Calculated properties

arsenic dangling bond with two Ga neighbours and one Al neighbour plus an added F atom, near an Al2O3/GaAs(001) (As-terminated) interface, 1.0 Å into the GaAs from interface 2, the lower As-terminated (001) face of GaAs against Al2O3 | HISS (remark: one site in one model; shallow levels aren't counted; a lower structure may be missing; the passivant also bonds to other atoms; the passivant doesn't stay bonded at the defect; includes a wider rearrangement of the stack; the defect moves or rebonds away from this site) | stable charge state at the VBM of GaAs 0.00 e | favored charge state under n-type-limit conditions, E_F = E_C of GaAs -2 e